r2SCAN+rVV10 shifted to the HSE06 gap run on YInI6 (C2) finished: calculated optical absorption onset relative to E_g = 0.19 eV, direct-transition absorption onset at α = 10 × 10⁴ cm⁻¹ = 2.79 eV, linear absorption coefficient (direct transitions, 589 nm) = 0.00 per μm, theoretical maximum power conversion efficiency of a 0.5 μm thick solar cell from direct absorption = 10.2 %
r2SCAN meta-GGA run on Sc2Pd2Ag (P4/mbm) finished: number of electrons in occupied 3d states per Sc atom = 1.7, centroid of the occupied Sc 3d PDOS (E_F = 0) = -2.42 eV, number of electrons in occupied 4d states per Pd atom = 9.3, centroid of the occupied Pd 4d PDOS (E_F = 0) = -3.67 eV, number of electrons in occupied 4d states per Ag atom = 9.8, centroid of the occupied Ag 4d PDOS (E_F = 0) = -4.88 eV
r2SCAN meta-GGA run on Li3PuSb2 (P-3m1) finished: number of electrons in occupied 6d states per Pu atom = 2.2, number of electrons in occupied 5f states per Pu atom = 5.3, centroid of the occupied Pu 5f PDOS (E_F = 0) = -1.32 eV, number of electrons in occupied 5s states per Sb atom = 1.5, centroid of the occupied Sb 5s PDOS (E_F = 0) = -9.14 eV, number of electrons in occupied 5p states per Sb atom = 4.2
r2SCAN meta-GGA run on CaIr3Si2 (P6/mmm) finished: calculated band-gap energy (incl. SOC) = 0.00 eV
r2SCAN meta-GGA run on BaPtSn2Ge (I4mm) finished: interband contribution to ε_2 at 0.5 eV = 50, interband contribution to ε_2 at 0.75 eV = 46, interband contribution to ε_2 at 1 eV = 33, interband contribution to ε_2 at 1.25 eV = 21, interband contribution to ε_2 at 1.5 eV = 17, interband contribution to ε_2 at 2 eV = 22
HSE06 hybrid DFT run on NaCa3OsO6 (R-3c) finished: calculated E_g (direct) = 2.72 eV
r2SCAN meta-GGA run on Ca3Zn2As4 (C2/m) finished: bulk modulus B = 57 GPa
r2SCAN+rVV10 run on Cs3Pu4Br12 (Immm) finished: formation energy per atom = -1.9 eV per atom